When bis(ethylbenzene)molybdenum adsorbed on a full inhibitor layer of bis(dimethylamino)dimethylsilane (bound by SiMe2(NMe2)2 + H* → SiC4H12N* + C2H7N; 2.1 per nm²), less one molecule per cell, on non-crystalline SiO2 with 4.1 surface OH groups per square nanometer (1.45 nm² cell) is calculated with ωB97M-V//r2SCAN+rVV10 (remark: not checked against measurements; one patch of a glass that a learned potential made; the reference layer relaxed to a lower form; the slab has a lower form), the molecular adsorption energy (negative if bound) is -1.05 eV.